Task: estimate the r2SCAN result for tetragonal MgCuAu2 [No. 123].
Answer: average interband contribution to Im(ε) in the 800–2500 nm range 28

Q: What does r2SCAN give for orthorhombic Ba4SrCa3 [No. 31]?
A: The formation enthalpy is 0.0 eV/atom.

Q: What does r2SCAN give for hexagonal Hf4ZnC2S [No. 187]?
A: The computed band gap with SOC is 0.00 eV.

Task: estimate the r2SCAN result for Y3ScPd2 [Immm].
Answer: formation enthalpy -0.5 eV/atom

Task: estimate the r2SCAN result for monoclinic SrLa2TeO7 [No. 14].
Answer: energy separation between the two highest valence bands 0.00 eV

Task: estimate the r2SCAN+rVV10 result for rhombohedral FrAtCl2 [No. 166].
Answer: 6p-projected electron count per At site in the occupied bands 4.7, barycentre of the filled part of the At 6p band referenced to the valence band edge Ev -1.65 eV, 3p-projected electron count per Cl site in the occupied bands 5.5 and barycentre of the filled part of the Cl 3p band referenced to the valence band edge Ev -2.38 eV

Q: What does r2SCAN give for tetragonal Zr2Ni9Sn [No. 123]?
A: The density of states at the Fermi level with spin-orbit coupling is 0.16 per eV per atom.

Q: What does r2SCAN+rVV10 give for trigonal Sr2CaSe3 [No. 164]?
A: The 4p-projected electron count per Se site in the occupied bands is 5.5 and the barycentre of the filled part of the Se 4p band referenced to the valence band edge Ev is -1.31 eV.